formula	system	theory	remark	result
anatase (TiO2)	vacant Ti site neighboring a vacant O site (Va_{Ti}–Va_{O}), charge -2, atom: O with 2 Ti at 1.79 to 1.80 Å, 2.4 Å from the defect	PBEsol ΔSCF on r²SCAN geometries	such values missed their lab check; HSE06 may give another structure	O 1s binding energy shift with respect to the pristine bulk -0.69 eV
clean Pt(111) surface after uptake of 7.5 O atoms/nm²	0.80 nm² cell	r²SCAN+rVV10	a rebuilt layer, which a real surface needn't reach; r2SCAN+rVV10's magnetism here may be an artefact	mean Bader charge before modification of surface Pt bonded to 1 O of the added atoms -0.05 e; Q_Bader (mean, after modification) of surface Pt bonded to 1 added O 0.27 e; average backbond length to Pt before the modification for surface Pt bound to 1 of the added O (intact backbonds only) 2.782 Å; mean bond distance from surface Pt carrying 1 added O to its back-bonded Pt neighbours, intact bonds, after modification 2.804 Å